Computed values

gaseous CF3C(O)CCOH by PBE0-D3(BJ) -> shortest C-O bond length 1.200 Å, longest C-O bond length 1.28 Å, smallest C-C internuclear separation 1.200 Å, largest C-C bond distance 1.55 Å, O-H bond length 0.96 Å, shortest C-F bond length 1.320 Å